First-principles data

Calculations on an interstitial O2 molecule in a-InGaZnO of composition In:Ga:Zn = 1:4:1 (at a void-edge site hosting molecular O2 (S = 1) at q = 0, one O coordinated to In at 2.62 Å and the other to no metal) with r²SCAN (remark: a learned potential made the glass; not checked against measurements, and a related check on crystals missed; one site in one model; includes a lasting rearrangement of the glass) yield a charge-state transition level (0/2-) under the CBM of 0.83 eV and a charge-state transition level (0/1-) under the CBM of 1.01 eV.
Calculations on nitrogen substituting for oxygen in amorphous InGaZnO4 (original O-site coordination: Ga, Zn and In at 1.89, 2.02 and 2.18 Å, respectively) with HISS (remark: a learned potential made the glass; not checked against measurements, and a related check on crystals missed; one site in one model) yield a charge-state transition level (1+/1-) under the CBM of 1.52 eV and a charge-state transition level (1+/1-) referenced to the VBM of 1.87 eV.
With HSE, we obtain for an interstitial O2 molecule in a-InGaZnO of composition In:Ga:Zn = 2:3:1 (next to a void, where at charge 0 it settles as molecular O2 in the triplet state, both O atoms lacking bonds to metal cations) (remark: a learned potential made the glass; not checked against measurements, and a related check on crystals missed; one site in one model) a charge-state transition level (0/1-) under the CBM of 0.83 eV.
Calculations on fluorine substituting for oxygen in amorphous indium gallium zinc oxide (In:Ga:Zn = 10:1:1) (O site with Ga–O = 1.87 Å and In–O = 2.19, 2.31 Å before defect formation) with HSE (remark: a learned potential made the glass; not checked against measurements; one site in one model; includes a lasting rearrangement of the glass) yield a charge-state transition level (1+/1-) under the CBM of -1.43 eV.
With r²SCAN, we obtain for interstitial O in amorphous In-Ga oxide (In:Ga = 1:5) (at a site where it rests at charge 0 as a peroxide ion, with O bonded to Ga at 1.97 Å, Ga at 2.01 Å, and O bonded to Ga at 1.95 Å, In at 2.23 Å) (remark: a learned potential made the glass; not checked against measurements, and a related check on crystals missed; the RPA puts such levels lower in energy; one site in one model) a charge-state transition level (0/2-) under the CBM of 0.89 eV.
Calculations on the N_O defect in a-Ga-Zn-O (Ga/Zn = 5/1) (on a threefold-coordinated O site with Ga (1.84, 1.86 Å) and Zn (2.03 Å) neighbors in the pristine host) with HSE06 (relaxed in HSE06) (remark: a learned potential made the glass; not checked against measurements, and a related check on crystals missed; one site in one model) yield a donor ionization energy (1+/0) of 1.79 eV, a charge-state transition level (0/1-) under the CBM of 1.68 eV, a charge-state transition level (1+/1-) referenced to the VBM of 1.92 eV, a charge-state transition level (1+/0) referenced to the VBM of 1.87 eV and an acceptor ionization energy (0/1-) of 1.98 eV.
Calculations on F on O's site in amorphous In-Ga-Zn oxide (In:Ga:Zn = 4:2:3) (at an O site originally bonded to In at 2.05 Å, In at 2.10 Å, In at 2.11 Å) with HSE06 (relaxed in HSE06) (remark: a learned potential made the glass; not checked against measurements; one site in one model) yield a charge-state transition level (1+/1-) under the CBM of -0.65 eV.
Calculations on H_i in a-In-Ga-O (In:Ga = 1:1) (average over sites) with HSE06 (relaxed in HSE06) (remark: a learned potential made the glass; not checked against measurements; the RPA puts such levels lower in energy; some of its traps are shallow in r2SCAN, and may ionise in a larger cell) yield a charge-state transition level (1+/1-) under the CBM of -0.70 eV and a depth of the ε(+1/-1) transition level below the CBM, after any downhill hop at each charge of -0.70 eV.
Calculations on H_i in a-In-Zn-O (In:Zn = 1:1) (sample #2, 162 atoms) with r²SCAN (remark: a learned potential made the glass; not checked against measurements; the RPA puts such levels lower in energy) yield a level depth EC − ε(+1/-1) with each charge at its own most stable site (charge -1 limited to the hydride form) of -1.23 eV.
Calculations on interstitial O in amorphous In-Ga oxide (In:Ga = 3:1) (at a site where it rests at charge 0 as a peroxide ion, with O bonded to In at 2.11 Å, In at 2.13 Å, and O bonded to In at 2.12 Å, Ga at 2.14 Å) with DD-PBE0 (remark: a learned potential made the glass; not checked against measurements, and a related check on crystals missed; a single hole may be bound too weakly; one site in one model) yield a charge-state transition level (1-/2-) under the CBM of 1.53 eV and a charge-state transition level (1-/2-) referenced to the VBM of 1.46 eV.
With HISS, we obtain for interstitial O2 in a-In2O3 (next to a cavity, relaxed structure at charge 0: triplet O2 bound to In through one O at 2.50 Å, second O not metal-bound) (remark: a learned potential made the glass; not checked against measurements, and a related check on crystals missed; one site in one model) a charge-state transition level (0/1-) under the CBM of 1.46 eV.
With DD-PBE0, we obtain for interstitial O in amorphous In-Zn oxide (In:Zn = 5:1) (at a site where it rests at charge 0 as a peroxide ion, with O bonded to Zn at 2.05 Å, In at 2.30 Å, In at 2.37 Å, and O bonded to In at 2.12 Å, In at 2.23 Å, In at 2.39 Å) (remark: a learned potential made the glass; not checked against measurements, and a related check on crystals missed; one site in one model) a charge-state transition level (0/2-) under the CBM of 0.81 eV and a charge-state transition level (0/2-) referenced to the VBM of 1.73 eV.